Computed values

1. normal spinel MgIn2S4, (310) slab: r2SCAN surface energy 0.58 J/m²
2. V6O13 in C2/m, double counting: following, kelvin: 600: r²SCAN+DMFT at 600 K, paramagnetic paramagnet's gap by DMFT 0.0 eV, paramagnet's largest lasting local moment along one axis by DMFT 0.94 μB, largest instantaneous local moment along one axis by DMFT 1.62 μB [experiment: V6O13 (phase not stated): band gap = 0.12 eV (100 K, insulating phase, approximate, angle-integrated photoemission gap, soft X-ray photoemission)]
3. vysotskite (PdS) in P42/m, Ti on Pd's site: the study of a defect (r²SCAN, against HSE06's band edges) defect's formation energy in mid-gap, under the growth that favours it -0.49 eV
4. NiRhSn4 in P4/mmm: r2SCAN energy of formation -0.28 eV per atom
5. 4H-SnSe2, (0001) slab: r²SCAN+rVV10 semilocal electron affinity 5.61 eV, semilocal ionisation energy 6.05 eV [experiment: SnSe2 (P-3m1): electron affinity = 5.18 eV (n-type)]
6. Ta5Ru6Rh in Immm, (100) surface: r2SCAN work function 4.66 eV
7. K3SmSb2O6 in P-3m1: r2SCAN volume 19.3 Å³ per atom
8. BaLaPd2Sb2 in P-3m1: PBEsol energy of formation -1.04 eV per atom
9. Ca5Ta4O15 in P-3c1: HSE06 theoretical band gap 5.26 eV
10. MgF2 in Pbca, (011) slab: r2SCAN surface energy 0.78 J/m²
11. Cu13Ge2 in P-1, (031) surface: r2SCAN surface energy 1.24 J/m²
12. Zr3AlC2 MAX phase: r2SCAN shear modulus 113 GPa, Young's modulus 271 GPa